First-principles data

WGe2SiO8 (P3) by LAK → calculated E_gap 3.3 eV
SnGeO4 (Pmn21), -2% uniaxial strain along [100] by PBE0@PBE → calculated E_gap 3.7 eV